Computed values

compound	space group	case	functional	remark	result
alpha-silicon nitride	P31c	interstitial Pt	DD-RSH-CAM	a lower state may be missing; a charge may not be stable; a further charge may be stable; the carriers may be the host's own; this method missed its lab check	most positive thermodynamically stable charge state 3 e
α-cristobalite SiO2(101) with 4.9 single silanols per nm²	-	reaction O-Sn(NMe2)3* + H2O → O-Sn(NMe2)2(OH)* + HNMe2 (co-reactant's ligand exchange; following O-H* + Sn(NMe2)4 → O-Sn(NMe2)3* + HNMe2; the grafted Sn is bonded to one O of the surface), 1.63 nm² cell	r2SCAN+rVV10	-	product-state bond length of the newly formed Sn–O bond 2.02 Å; product-state bond length of the newly formed H–O bond 0.98 Å
a free-standing (110) film of 8 cation layers cut from monoclinic (P21/c) Hf0.5Zr0.5O2	-	Hf and Zr in alternate planes, with 1 × (O replaced by 2 F) on each face per 38 Å² cell	r2SCAN+rVV10	not checked against measurements	mean metal–ligand bond distance ⟨d⟩ in metal layer 1 numbered from the termination with the higher vacuum level 2.077 Å; mean metal–ligand bond distance ⟨d⟩ in metal layer 2 numbered from the termination with the higher vacuum level 2.133 Å; mean metal–ligand bond distance ⟨d⟩ in metal layer 3 numbered from the termination with the higher vacuum level 2.127 Å; mean metal–ligand bond distance ⟨d⟩ in metal layer 4 numbered from the termination with the higher vacuum level 2.133 Å; mean metal–ligand bond distance ⟨d⟩ in metal layer 5 numbered from the termination with the higher vacuum level 2.134 Å; mean metal–ligand bond distance ⟨d⟩ in metal layer 6 numbered from the termination with the higher vacuum level 2.127 Å
θ-aluminum oxide	-	vacancy on the Al sublattice adjacent to a vacancy on the O sublattice, charge +2, spin 3/2, on the Al site with 4 O at a mean 1.77 Å and the O site with 3 Al at a mean 1.83 Å, about Cs symmetry, nucleus: O with 3 Al at 1.79 to 1.94 Å, 4.77 Å from the atom with the most spin, mean of 2 alike	DD-PBE0 on HSE06 geometries	the ground state is unsure	¹⁷O isotropic hyperfine coupling constant -15.2 MHz; anisotropic part b of the ¹⁷O hyperfine interaction (A∥ = a_iso + 2b) -25.3 MHz; ¹⁷O NQCC -6.47 MHz; spin density integrated over the atom's Voronoi cell 0.459 electrons
monoclinic HfO2	P21/c	S on O's site, charge +3, spin 1/2, on the O site with 3 Hf at a mean 2.08 Å, about C1 symmetry, nucleus: S with 2 O at 1.70 to 1.98 Å and 3 Hf at 2.49 to 2.84 Å, part of the defect and with the most spin	HSE06	this charge is never the stable one; the isotropic part lacks core polarization	sulfur-33 hyperfine interaction principal value closest to zero 169 MHz; sulfur-33 hyperfine interaction principal value of second-largest magnitude 178 MHz; ³³S principal hyperfine coupling constant of largest magnitude 329 MHz
amorphous In-Ga-Zn oxide (In:Ga:Zn = 1:1:2)	-	O atom (bonded to 1 In, 1 Ga and 2 Zn at 1.90 to 2.28 Å), defect-free, quenched sample 6	LAK on r2SCAN geometries	such values missed their lab check; a learned potential made the glass	¹⁷O C_Q 4.05 MHz
perovskite-type SrTiO3 in which lanthanum replaces 1 of the strontium atoms and aluminum replaces 1 of the titanium atoms in 4 formula units	-	lowest-energy configuration sampled, (001) thin film at +3% biaxial epitaxial strain, space group P1, a ≤ b in pseudocubic notation, monodomain at 0 K and constant strain	PBEsol	the same calculation in r2SCAN+rVV10 missed its lab check; for one orientation of the dopants; the cell is polar, so this may be a frozen ferroelectric's response; omits the quantum motion that keeps real SrTiO3 non-polar	mean static dielectric constant ε0 69.6; zero-frequency dielectric constant for E ⊥ film plane 48.3; zero-frequency relative permittivity along a 73.3; static dielectric constant along b 87.2; zero-frequency relative permittivity for E ∥ c 48.3
pair of neutral K and Sn atoms in vacuum	-	lowest electronic state found, head-on collision, vs. center-of-mass energy	scalar-relativistic MP2	not checked against measurements	minimum internuclear distance at a collision energy of 1000 eV 0.599 Å; minimum internuclear distance at a collision energy of 3000 eV 0.4052 Å
cubic scandium trialuminide	Pm-3m	unsupported (111) film with a thickness of 1.89 nm, made, thickness: 8 atomic layers, adsorbate: N (ordered, top side only), coverage: 3.5 atoms/nm²	r2SCAN	not checked against measurements	nitrogen adsorption energy ΔE_ads per adatom (referenced to ½ N2, negative if favorable, without zero-point correction) -1.42 eV
single Mo adatom at a close-packed step of Cu(100)	-	-	r2SCAN+rVV10	the adatom is metastable, as it's lower once it enters or rearranges the surface	step attachment energy at the ascending step edge, relative to the terrace (negative if bound to the step) -0.639 eV
180° domain wall parallel to (11-20) in Al0.792B0.208N (wurtzite, P6_3mc)	-	a-plane (armchair) inversion domain boundary, one random occupation of 240 lattice sites	r2SCAN+rVV10	not checked against measurements; a lower form on the path isn't counted	domain wall formation energy (DWE) 356 mJ/m²
Cl/Si(001)-(2×1) with one subsurface C atom under the active site	-	reaction SiCl2(g) + Cl* → SiCl3* (insertion in a surface bond) at a surface Si atom, in-plane supercell area 2.36 nm²	r2SCAN+rVV10	not checked against measurements	energy barrier measured from the adsorbed state 0.29 eV; ETS relative to separated reactants -0.02 eV; reverse barrier height Eb,rev 1.36 eV; overall reaction barrier, maximum energy rise from any state to a subsequent state 0.29 eV